Computed values

With r²SCAN with HSE06 band edges, we obtain for O vacancy in Bi3ScO6 (space group R-3) (site 18f at 0.05 0.2 0.39, in the growth that favours it most) (remark: further charges may be stable) a defect formation energy at the valence band maximum (q = +2) of -2.47 eV, a defect formation energy at the valence band maximum (q = +1) of -0.28 eV and a defect formation energy at the valence band maximum (q = 0) of 1.69 eV.
Calculations on a vacant nitrogen site in trigonal Sm2O2(CN2) (space group P-3m1, no. 164) (under the most favorable growth conditions for the defect) with r²SCAN with HSE06 band edges (remark: further charges may be stable) yield a defect formation energy at the valence band maximum (q = +1) of -1.57 eV, a defect formation energy at the valence band maximum (q = 0) of 2.48 eV, a defect formation energy at the valence band maximum (q = -1) of 7.05 eV, a defect formation energy at the valence band maximum (q = -2) of 11.79 eV and a defect formation energy at the valence band maximum (q = -3) of 16.66 eV.